Simulation summary

* a bilayer of WSiGeN4 (N-Si-N-W-N-Ge-N from the bottom) on MoSi2N4 in AbBcBbA CaAbAaC stacking, sites lettered from the bottom, anions in capitals, strained to a common lattice: LDA (remark: not checked against measurements) energy difference from the AbBcBbA BcCaCcB stacking -0.05 meV per unit cell, spacing of the atomic planes bounding the van der Waals gap 2.994 angstrom, electrostatic potential jump from the vacuum below to the vacuum above -695.0 mV, frequency of the shearing vibration between rigid layers 15.6 cm-1, layer-breathing phonon frequency with the layers treated as rigid 25.2 cm-1